{"compound": "α-cristobalite SiO2(101) with 4.9 single silanols per nm²", "system": "reaction O-SnMe3* + H2O → O-SnMe2(OH)* + CH4 (co-reactant's ligand exchange; following O-H* + SnMe4 → O-SnMe3* + CH4; the grafted Sn is bonded to one O of the surface), 1.63 nm² cell", "method": "r²SCAN+rVV10", "highest occupied level of the slab relative to the vacuum level before the reaction [eV]": -6.98, "slab LUMO energy relative to vacuum before the reaction step [eV]": -1.23, "Δμ⊥ per cell (TS minus unreacted surface, positive toward vacuum) [e Å]": 0.05}
{"compound": "Ge(111), with one H on each top Ge atom", "system": "etch step (*Ge)GeCl3 + HCl(g) → *GeH + GeCl4(g) (HCl breaking the last Ge-Ge back bond), 1.25 nm² cell", "method": "r²SCAN+rVV10", "remark": "its k-points omit Γ, so the gap may be too wide", "highest occupied level of the slab relative to the vacuum level before reaction [eV]": -5.34, "lowest unoccupied level of the slab relative to the vacuum level before reaction [eV]": -3.85, "top of the slab's occupied states relative to vacuum at the end of the step, with any evolved gas removed [eV]": -4.69}